| crystal | space group | system | functional | remark | result |
|---|---|---|---|---|---|
| Pd2Si | P-62m | Sc replacing Pd (Sc_Pd), lowest-energy inequivalent site, rich limits bounded by the elemental phases or spontaneous vacancy formation, competing compounds not considered | r2SCAN | not checked against measurements | Sc impurity formation energy in the Pd-rich limit, referenced to bulk Sc -0.84 eV; Sc impurity formation energy in the Si-rich limit, referenced to bulk Sc -1.88 eV |
| Ni3Si | Pm-3m | P in an interstitial position (P_i), ground-state site, P source gas: P2 | r²SCAN+rVV10 on rescaled r²SCAN geometries | not checked against measurements; the small cell strains the interstitial, raising its energy | solution energy E_sol excluding zero-point energy 1.92 eV; solution energy with zero-point vibrational energy (ZPVE) evaluated at the r2SCAN level 1.97 eV |
| Ti5Si3 | P63/mcm | La on Si's site | optB86b-vdW on r²SCAN geometries | not checked against measurements | defect formation energy of dissolved La, chemical potentials fixed by bulk La and bulk Si 5.19 eV |
| NNb2 | P-31m | V_N–Cl complex, most favorable of the nonequivalent N sites, Cl in 6-fold Nb coordination, counting the cost of creating the vacancy, chemical potentials of Cl from gaseous Cl2 and of N from its elemental phase | PBEsol on rescaled r²SCAN geometries | not checked against measurements | solution energy E_sol excluding zero-point energy 5.00 eV; solution energy with zero-point vibrational energy (ZPVE) evaluated at the r2SCAN level 5.05 eV |
| RuSi | Pm-3m | Hf replacing Si (Hf_Si) | optB86b-vdW on r²SCAN geometries | not checked against measurements | defect formation energy of dissolved Hf, chemical potentials fixed by bulk Hf and bulk Si -0.15 eV |
| SiTi | Pnma | Nb replacing Ti (Nb_Ti) | optB86b-vdW on r²SCAN geometries | not checked against measurements | defect formation energy of dissolved Nb, chemical potentials fixed by bulk Nb and bulk Ti 0.32 eV |
| AlRu | Pm-3m | Ca replacing Ru (Ca_Ru) | RPBE on r²SCAN geometries | not checked against measurements | defect formation energy of dissolved Ca, chemical potentials fixed by bulk Ca and bulk Ru 2.42 eV |
| NiSi | Pnma | Nb on Si's site | RPBE on r²SCAN geometries | not checked against measurements | defect formation energy of dissolved Nb, chemical potentials fixed by bulk Nb and bulk Si 1.74 eV |
| B2Zr | P6/mmm | Au in an interstitial position (Au_i) | PBEsol on r²SCAN geometries | not checked against measurements; may not be converged with the cell's size; it pushes an atom of B off its site | E_sol(Au) vs. bulk Au 8.96 eV |
| Mn atom dissolved interstitially in amorphous HfSiO4 | - | in charge state +2, EF = (E_VBM + E_CBM)/2, averaged over the most favourable site per cell | r²SCAN+rVV10 on r²SCAN geometries | not checked against measurements; a learned potential made the glass | solution energy with bulk manganese as the reference state -1.14 eV; insertion energy relative to an isolated Mn atom -4.60 eV |
| Al3Nb | I4/mmm | Na replacing Nb (Na_Nb), chemical potentials bounded by the elemental phases or spontaneous vacancy formation, competing compounds not considered | PBEsol on r²SCAN geometries | not checked against measurements | Na impurity formation energy in the Nb-rich limit, referenced to bulk Na 3.10 eV; Na impurity formation energy in the Al-rich limit, referenced to bulk Na 1.41 eV |
| Ir atom dissolved interstitially in amorphous La2O3 | - | in charge state -1, EF = (E_VBM + E_CBM)/2, averaged over the most favourable site per cell | HSE06 on r²SCAN geometries | not checked against measurements; a learned potential made the glass; charge or spin leaves the guest in some cells; an electronic state is unsure; the glass settled further in some cells | insertion energy relative to an isolated Ir atom -3.51 eV |